Simulation summary

Mg3RhY3Zn2 [P-62m, hexagonal] was studied in r2SCAN meta-GGA, where its distance between the nearest magnesium and rhodium atoms equals 2.75 angstrom, its distance between the nearest magnesium and zinc atoms equals 2.87 angstrom and its distance between the nearest yttrium and rhodium atoms equals 2.96 angstrom. I4N2Rb5 [P2/m, monoclinic] was studied in r²SCAN+rVV10, where its shortest N–N distance equals 1.17 angstrom, its distance between the nearest rubidium and nitrogen atoms equals 2.81 angstrom and its distance between the nearest rubidium and iodine atoms equals 3.68 angstrom. Within r2SCAN meta-GGA, B4MnV [P6/mmm, hexagonal] is found to have a shortest B–B distance of 1.72 angstrom, a distance between the nearest manganese and boron atoms of 2.29 angstrom and a distance between the nearest vanadium and boron atoms of 2.29 angstrom. Ba2CoNbO6 [I4/mmm] was studied in r²SCAN+U, where its distance between the nearest cobalt and oxygen atoms equals 1.91 angstrom, its distance between the nearest niobium and oxygen atoms equals 1.98 angstrom and its distance between the nearest barium and oxygen atoms equals 2.85 angstrom. Within r2SCAN meta-GGA, Hf5ZrC6 [C2/m] is found to have a distance between the nearest hafnium and carbon atoms of 2.31 angstrom and a distance between the nearest zirconium and carbon atoms of 2.34 angstrom. Within r2SCAN meta-GGA, GeMn [P6/mmm, hexagonal] is found to have a distance between the nearest manganese and germanium atoms of 2.52 angstrom. Within r2SCAN meta-GGA, AsCoHf2 [P21/m, monoclinic] is found to have a distance between the nearest cobalt and arsenic atoms of 2.43 angstrom and a distance between the nearest hafnium and cobalt atoms of 2.61 angstrom. Within r2SCAN meta-GGA, Na3Pr(BO3)2 [P21/c] is found to have a distance between the nearest boron and oxygen atoms of 1.36 angstrom, a distance between the nearest sodium and oxygen atoms of 2.24 angstrom and a distance between the nearest praseodymium and oxygen atoms of 2.41 angstrom.